Calculated properties

[r²SCAN] tristrontium aluminate (I4/mmm), (1 0 1) slab, 7.4 Å slab: electron affinity (EA) = 1.80 eV
[HSE06] PbCd3Se2Te2 (Amm2), (010) surface, 10.1 Å film: electron affinity (EA) = 3.37 eV
[TASK] SnSiGe2 (Imm2), (110) surface, 11.8 Å film, hydrogen-capped: electron affinity (EA) = 3.02 eV
[HSE06] Zn₂MgO₃ (Cc), (0 1 0) slab, 4.8 Å slab: electron affinity (EA) = 2.95 eV
[LDA] La2NSeF (C2/m), (110) surface, 15.1 Å film: electron affinity (EA) = 2.55 eV
[PBEsol] Cs2TeCl4Br2 (I4/mmm), (100) surface, 3.8 Å film: electron affinity (EA) = 3.53 eV
[LDA] CdC4N2H4Cl2 (C2/m), (100) surface, 17.3 Å film: electron affinity (EA) = 4.37 eV
[LDA] SnSrF₆ (Fm3̄m), (0 0 1) slab, 13.1 Å slab: electron affinity (EA) = 4.21 eV